DFT results

* cubic BaZrO3, Fe-for-Zr substitution, 1-in-8 replacement: PBEsol cell length a 4.150 Å, average bond length at the dopant site (6 nearest neighbors) 1.999 Å, ΔV/V (per-atom volumes) -2.220 %
* rhombohedral InAl3AsSb3 (R3m): r2SCAN cell length a 4.349 Å, lattice parameter c 42.71 Å
* LaCu2Si2 (I4/mmm), Co substituting for Cu, 1 in 10: PBE cell length a 4.162 Å, lattice parameter c 9.884 Å, average bond length at the dopant site (4 nearest neighbors) 2.334 Å, ΔV/V (per-atom volumes) -0.628 %
* zinc-blende Si0.5Ge0.5, B-for-Si substitution, 1-in-16 replacement: PBEsol cell length a 5.489 Å, average bond length at the dopant site (4 nearest neighbors) 2.117 Å, ΔV/V (per-atom volumes) -2.713 %
* CdZn4Se5 (R3m), Sb substituting for Se (site 3 of 5), 20% Sb: PBEsol cell length a 4.037 Å, lattice parameter c 51.83 Å, average bond length at the dopant site (4 nearest neighbors) 2.635 Å, ΔV/V (per-atom volumes) 3.780 %
* trigonal Zn3SeTe2 (P3m1): r2SCAN cell length a 4.223 Å, lattice parameter c 10.32 Å, volumetric mass density 5.522 g/cc, ⟨dNN⟩ 2.548 Å, min. internuclear distance 2.454 Å
* Pb3C2Ge (P3m1), B substituting for C (site 2 of 2), 5.56% B: PBE cell length a 3.978 Å, lattice parameter c 10.34 Å, average bond length at the dopant site (4 nearest neighbors) 2.395 Å, ΔV/V (per-atom volumes) -0.166 %
* trigonal CoFe (P3m1): PBEsol cell length a 2.456 Å, lattice parameter c 12.15 Å